Simulation summary

[r2SCAN + spin-orbit coupling] orthorhombic Ge5Y3, r2SCAN-relaxed structure, a < c < b: ρ₀λ product along a (constant mean free path approximation) = 37.1 ×10⁻¹⁶ Ω m², (ρ₀λ)_b, constant mean free path = 19.4 ×10⁻¹⁶ Ω m², c-axis ρ₀λ figure of merit in the constant-mean-free-path approximation = 60.8 ×10⁻¹⁶ Ω m², ρ_0λ from the directionally averaged conductivity in the constant-mean-free-path approximation = 31.6 ×10⁻¹⁶ Ω m²
[rev-vdW-DF2] CHCHC(O)CHCC* + O* → CCHC(O)CHCC* + OH* on Rh(211): C–H distance in the transition state, breaking bond = 1.36 Å, d(H–O) at the transition state for the incipient bond = 1.27 Å, magnitude of the TS imaginary frequency with the slab atoms held fixed = 1500 cm⁻¹, transition-state net Bader charge of the adsorbate = -1.73 e, change in forward activation energy on including zero-point energy = -0.17 eV
[r2SCAN + harmonic transition-state theory] •Si≡Si3 defect near the HfSiO4/Si(001) interface, 0.5 Å into the Si from interface 2, the lower (001) face of Si against HfSiO4, total charge 0, reaction: Si• + H2 → Si-H + H (remark: one path at one site in one model; the released atom ends up bonded, not free; an end point may not be fully relaxed; more than one step, with one saddle converged; only H's modes are counted; no tunnelling; the same calculation in HSE06 missed its lab check): forward H/D kinetic isotope effect at 125 °C = 4.7, forward H/D kinetic isotope effect at 400 °C = 2.8
[harmonic transition-state theory on optB88-vdW//rev-vdW-DF2] PF* → F* + P* on Si-terminated NiSi2(111) (remark: the same calculation in rev-vdW-DF2 missed its lab check on barriers): log₁₀ of the forward rate constant k_f (s⁻¹) at 200 °C = 8.8, log₁₀ of the forward rate constant k_f (s⁻¹) at 300 °C = 9.5, log₁₀ of the forward rate constant k_f (s⁻¹) at 400 °C = 10.0, log10 of the reverse rate coefficient in s⁻¹ per surface site at 300 °C, for unit coverages of the reacting species = -6.7
[optB88-vdW//rev-vdW-DF2] N2H4 adsorbed on Mo(110) precovered with 2.3 (Cp) per nm², 1.75 nm² cell (remark: the same calculation in rev-vdW-DF2 missed its lab check on clean surfaces): adsorption energy ΔE_ads (exothermic negative) = -1.27 eV
[r2SCAN on HSE06 geometries] quartz (O2Si) [P3_221], carbon–copper complex (C_O–Cu_i), charge 0, spin 1/2, about C1 symmetry, nucleus: Si with 3 O at 1.63 to 1.65 Å and 1 C at 1.76 Å, 1.76 Å from the atom with the most spin, mean of 2 alike: spin density integrated over the atom's Voronoi cell = 0.022 electrons
[RPBE] F impurity at an interstitial site in the Σ75 asymmetric GB of fcc Cu, θ = 52.2°, (3 -4 0)/(2 -11 10), site ranked 1 of 62 by stability with a machine-learned interatomic potential (1 = most stable), 1.04 solute atoms/nm² (remark: not checked against measurements): E_seg relative to the most stable site in bulk Cu (negative if bound) = -1.10 eV
[LAK + defect scattering theory] cubic Ta [Im-3m], substitutional boron atom: dilute-limit defect resistivity per at.% = 6.67 μΩ cm per at.%
[DFT (r2SCAN)] amorphous In-Ga-Zn-O (In:Ga:Zn = 1:3:2), 13 O atoms (those within 4 Å of the defect) at interstitial H (charge -1; as H on metal; nearest metals Zn at 1.6 Å, Ga at 1.8 Å, Zn at 2.8 Å, Zn at 2.9 Å and Ga at 2.9 Å) (remark: not checked against measurements; a learned potential made the glass; usually not the lowest form at this charge; without the cell's charged background, about 0.2 eV higher per unit of positive charge): mean O 1s ΔBE (initial state, same atoms, defective minus defect-free) = -0.14 eV
[DD-r2SCAN + one-dimensional multiphonon theory with HSE06 coupling] Si, carbon–vacancy complex (C_Si–V_Si), N↑ − N↓ equivalent to 0 μB at q = 0 and 1 μB at q = -1 (remark: the spin is unsure; may be a broken-symmetry spin state; from an extrapolated curve; such values missed their lab check badly, and real capture can be far faster): electron capture cross-section σ_n at 300 K via direct multiphonon emission, defect charge q = 0 before capture = 6.2e-19 cm²
[DFT (r2SCAN)] non-crystalline In-Zn oxide of metal composition In:Zn = 1:1, In atom (bonded to 6 O at 2.15 to 2.28 Å), quenched structure 1, no defects (remark: such values missed their lab check, which had only other elements; a learned potential made the glass): ¹¹⁵In quadrupole coupling C_Q (eQV_zz/h) = 93 MHz, asymmetry parameter η of the electric field gradient tensor = 0.87
[ωB97X-D3(BJ)] gaseous CF3COMe⁺, doublet, cation of: 1,1,1-trifluoroacetone: energy of zero-point vibrations = 1.619 eV
[r2SCAN on HSE06 geometries] α-Al2O3, nitrogen–vacancy complex (N_O–V_O), charge +2, spin 1/2, about C1 symmetry, nucleus: Al with 5 O at 1.86 to 1.97 Å and 1 N at 2.00 Å, 2.0 Å from the atom with the most spin (remark: the isotropic part lacks core polarization): isotropic component of the aluminum-27 hyperfine interaction = -11.1 MHz, ²⁷Al anisotropic hyperfine constant b (A∥ = a + 2b) = 2.14 MHz
[LAK] NbOsTe4 [Pmn21], r2SCAN structure, axes a < b < c (remark: without dispersion, so weakly bound layers or chains may lie too far apart): ballistic conductance per unit area across the (001) plane = 0.0555 ×10¹⁵ S/m², ballistic conductance per unit area across the (100) plane = 0.206 ×10¹⁵ S/m², ballistic conductance per unit area across the (010) plane = 0.0903 ×10¹⁵ S/m², ballistic conductance per unit area across the (110) plane = 0.198 ×10¹⁵ S/m², ballistic conductance per unit area across the (101) plane = 0.199 ×10¹⁵ S/m², ballistic conductance per unit area across the (011) plane = 0.0819 ×10¹⁵ S/m²
[HSE06 (relaxed in HSE06)] amorphous gallium zinc oxide (2:1 Ga:Zn) with one O replaced by Cl, O site, d(Ga–O) = 1.86, 1.92, 2.02 Å in the defect-free cell (remark: a learned potential made the glass; not checked against measurements; one site in one model): (+/-) defect level below the bottom of the conduction band = -0.01 eV
[one-shot HSE06 on r2SCAN+rVV10 orbitals and geometries] a free-standing (110) film of 4 cation layers cut from rutile (P42/mnm) TiO2, in-plane lattice relaxed, with areas as cut, bare (remark: not checked against measurements; the k-mesh can miss a band edge): E_vac − E_VBM averaged over both surfaces = 8.44 eV